Ti(CH3CH(CH3)O)(CH3C(CH3)O) adsorbed on Al-terminated γ-TiAl(110) by rev-vdW-DF2 => Bader charge on the adsorbate (net) -1.12 e, work function shift on adsorption at 1 adsorbate per 1.37 nm² -0.79 eV, largest harmonic frequency of the adsorbed species 3017 cm-1
SF6 adsorbed on β-Si3N4(0001) with 6.0 OH and 6.0 NH per nm², coverage 0.67 per nm², intact by r²SCAN+rVV10 (remark: the surface is metastable, as it has a lower form) => Bader charge on the adsorbate (net, positive for electron loss) -0.02 e, ΔE_vac on adsorption -0.11 eV
HfBr₄ adsorption complex on clean Ru(0001), molecularly adsorbed at 0.99 per nm² by r²SCAN+rVV10 => Bader charge on the adsorbate (net, positive for electron loss) -0.28 e, Δφ upon adsorption -0.79 eV
SiH2I2 adsorbed on amorphous SiO2 with 4.1 Si-CH3 per nm², coverage 0.69 per nm², intact by r²SCAN+rVV10 (remark: one small patch, and a learned potential made the glass) => Bader charge on the adsorbate (net, positive for electron loss) 0.03 e, ΔE_vac on adsorption 0.18 eV
Co(CO)₃ on Co/Si-terminated CoSi(100) by rev-vdW-DF2 (remark: some starts fell apart, so it may be short-lived) => Bader charge on the adsorbate (net) -0.68 e, work function shift on adsorption at 1 adsorbate per 1.17 nm² 0.62 eV, largest harmonic frequency of the adsorbed species 2007 cm-1
CHNH* on Al-terminated θ-CuAl₂(001) by rev-vdW-DF2 => Bader charge on the adsorbate (net) -1.83 e, work function shift on adsorption at 1 adsorbate per 1.46 nm² -0.16 eV, largest harmonic frequency of the adsorbed species 3433 cm-1
Si(OEt)4 adsorbed on Si(100)-(2×1), with one Cl on each dimer atom, molecularly adsorbed at 0.85 per nm² by r²SCAN+rVV10 => Bader charge on the adsorbate (net, positive for electron loss) 0.00 e, ΔE_vac on adsorption -0.09 eV
PH3 adsorbed on 4H-SiC(0001), with one OH on each top Si atom, coverage 1.02 per nm², intact by r²SCAN+rVV10 (remark: an idealized termination) => Bader charge on the adsorbate (net, positive for electron loss) 0.02 e, ΔE_vac on adsorption -0.12 eV
SiH(CH₃)₂ on Pt(111) by rev-vdW-DF2 (remark: some starts fell apart, so it may be short-lived) => Bader charge on the adsorbate (net) 0.60 e, work function shift on adsorption at 1 adsorbate per 1.29 nm² -0.44 eV, largest harmonic frequency of the adsorbed species 3006 cm-1
F-precovered Mo(110) (10.7 F per nm²) with adsorbed NH₂NH, supercell area of 1.12 nm² by rev-vdW-DF2 (remark: the layer has a lower arrangement that the search missed) => Bader charge on the adsorbate (net) -0.32 e, work function shift upon adsorption -0.62 eV, largest harmonic frequency of the adsorbed species 3347 cm-1
SiH₄ on Si₀.₅Ge₀.₅(100)-(2×1):H, one H on every dimer atom, molecularly adsorbed at 0.82 per nm² by r²SCAN+rVV10 (remark: one random arrangement of the alloy) => Bader charge on the adsorbate (net, positive for electron loss) -0.01 e, ΔE_vac on adsorption -0.01 eV
SiBrI2 adsorbed on Si-terminated tetragonal MoSi2(112) by rev-vdW-DF2 => Bader charge on the adsorbate (net) -0.28 e, work function shift on adsorption at 1 adsorbate per 1.24 nm² 0.34 eV, largest harmonic frequency of the adsorbed species 417 cm-1
AlCl3 adsorbed on bare TiN(100), coverage 0.86 per nm², intact by r²SCAN+rVV10 => Bader charge on the adsorbate (net, positive for electron loss) -0.02 e, Δφ upon adsorption 0.83 eV
CH₂C(CH₂)NCH/CoSi₂(111) (Si-terminated) by rev-vdW-DF2 => Bader charge on the adsorbate (net) -1.80 e, work function shift on adsorption at 1 adsorbate per 1.12 nm² -0.70 eV, largest harmonic frequency of the adsorbed species 3153 cm-1
TiF₂ adsorbed on Si-terminated C54 TiSi₂(111) with 8.8 × 10¹⁴ atoms/cm² of predeposited Si, supercell area of 1.36 nm² by rev-vdW-DF2 => Bader charge on the adsorbate (net) 0.51 e, work function shift upon adsorption 0.23 eV, largest harmonic frequency of the adsorbed species 698 cm-1
TiCl₄ on hydroxylated SrO-terminated tetragonal SrTiO₃(001) with 3.3 μ2-OH (Sr–OH–Sr) and 3.3 lattice OH per nm², molecularly adsorbed at 0.83 per nm² by r²SCAN+rVV10 (remark: the real surface's reconstruction is left out; the surface is metastable, as it has a lower form; a bond of the surface opens) => Bader charge on the adsorbate (net, positive for electron loss) -0.57 e, ΔE_vac on adsorption 2.22 eV
SiMe4 adsorbed on bare anatase TiO2(101), molecularly adsorbed at 0.86 per nm² by r²SCAN+rVV10 => Bader charge on the adsorbate (net, positive for electron loss) 0.03 e, ΔE_vac on adsorption -0.37 eV
Zr(NEtMe)4 adsorbed on bare Ir(111), molecularly adsorbed at 0.63 per nm² by r²SCAN+rVV10 => Bader charge on the adsorbate (net, positive for electron loss) 0.49 e, Δφ upon adsorption -1.56 eV
CH₃C(O)CHC(CH₂)O on Rh(111) by rev-vdW-DF2 => Bader charge on the adsorbate (net) -0.63 e, work function shift on adsorption at 1 adsorbate per 1.01 nm² -0.70 eV, largest harmonic frequency of the adsorbed species 3101 cm-1
HfCl₄ at the mono-Cl-terminated Ge(111) surface, one Cl per topmost Ge, molecularly adsorbed at 0.80 per nm² by r²SCAN+rVV10 => Bader charge on the adsorbate (net, positive for electron loss) 0.01 e, ΔE_vac on adsorption 0.03 eV
H2S adsorbed on fluorinated monoclinic ZrO2(001), with 7.5 bridging F per nm², coverage 0.93 per nm², intact by r²SCAN+rVV10 => Bader charge on the adsorbate (net, positive for electron loss) 0.09 e, ΔE_vac on adsorption -0.32 eV
Ni(CH2CHCH)Cp adsorbed on Ni(111) by rev-vdW-DF2 => Bader charge on the adsorbate (net) -0.39 e, work function shift on adsorption at 1 adsorbate per 0.85 nm² -1.21 eV, largest harmonic frequency of the adsorbed species 3151 cm-1
MeCN adsorbed on bare Cu(111), molecularly adsorbed at 1.14 per nm² by r²SCAN+rVV10 => Bader charge on the adsorbate (net, positive for electron loss) -0.01 e, Δφ upon adsorption -1.58 eV
NH₂ on freestanding 1L-MoS₂, molecularly adsorbed at 0.72 per nm² by r²SCAN+rVV10 => Bader charge on the adsorbate (net, positive for electron loss) -0.02 e, ΔE_vac on adsorption -0.16 eV, magnitude of the net Hirshfeld spin moment on the adsorbate 0.91 Bohr magnetons
CHCHCHCC/RuAl(100) (Al-terminated) by rev-vdW-DF2 => Bader charge on the adsorbate (net) -3.49 e, work function shift on adsorption at 1 adsorbate per 1.07 nm² 0.52 eV, largest harmonic frequency of the adsorbed species 2985 cm-1
Hf(HN(CH3)2)(N(CH3)2)3(NH) adsorbed on Hf/N-terminated HfN(100) by rev-vdW-DF2 (remark: the program warned about an electronic state) => Bader charge on the adsorbate (net) -1.13 e, work function shift on adsorption at 1 adsorbate per 1.54 nm² -0.79 eV, largest harmonic frequency of the adsorbed species 3390 cm-1
adsorbed CH₂F₂ on amorphous Al₂O₃ at an OH coverage of 7.2 groups per nm², molecularly adsorbed at 0.90 per nm² by r²SCAN+rVV10 (remark: one small patch, and a learned potential made the glass; the surface is metastable, as it has a lower form) => Bader charge on the adsorbate (net, positive for electron loss) -0.02 e, ΔE_vac on adsorption -0.40 eV
CCC/Mo₅Si₃(110) (Si-terminated) by rev-vdW-DF2 => Bader charge on the adsorbate (net) -2.12 e, work function shift on adsorption at 1 adsorbate per 1.01 nm² 0.03 eV, largest harmonic frequency of the adsorbed species 1712 cm-1
adsorbed C₂H₄ on amorphous InGaZnO₄ at an OH coverage of 6.9 groups per nm², molecularly adsorbed at 0.86 per nm² by r²SCAN+rVV10 (remark: one small patch, and a learned potential made the glass; the surface is metastable, as it has a lower form; a bond of the surface opens) => Bader charge on the adsorbate (net, positive for electron loss) 0.13 e, ΔE_vac on adsorption -0.22 eV
HF on the 0.5 ML threefold-O (2×1) precovered W(110) surface, molecularly adsorbed at 0.88 per nm² by r²SCAN+rVV10 => Bader charge on the adsorbate (net, positive for electron loss) -0.02 e, Δφ upon adsorption -0.10 eV
In(NMe2)3 adsorbed on hydroxylated wurtzite ZnO(0001), with 5.6 bridging OH per nm², molecularly adsorbed at 0.92 per nm² by r²SCAN+rVV10 (remark: the slab has an unscreened polarization field; a bond of the surface opens) => Bader charge on the adsorbate (net, positive for electron loss) 0.04 e, ΔE_vac on adsorption 0.63 eV
Nb(CO)₄/NbSi₂(10-12) (Si-terminated) by rev-vdW-DF2 (remark: the surface itself rearranges) => Bader charge on the adsorbate (net) -1.34 e, work function shift on adsorption at 1 adsorbate per 1.53 nm² 0.12 eV, largest harmonic frequency of the adsorbed species 1991 cm-1